formula & case & method & remark & E$_{TS}$ − E(gas-phase reactant) [eV] \\
\hline
reaction MoH2Cp2* → MoH2(cyclo[CCHCHCHCH])(Cp)* + H* on Mo(321) precovered with 10.8 NH per nm² & lateral cell area: 1.67 nm² & rev-vdW-DF2 & this method missed its lab check on clean surfaces' barriers & 0.46 \\